First-principles data

[r2SCAN] Rb3(B12H12)I in R-3m, no. 166: E_above_hull = 2 meV/atom, E_coh = 4.29 eV/atom, calculated density = 2.43 g/cm3, E_form (SOC) = -0.507 eV/atom
[r2SCAN] Nb2Co5ZnB2 in P4/mbm, no. 127: n(B 2p) per atom summed over filled states = 2.8, band center ε_2p − EF of occupied B states = -4.43 eV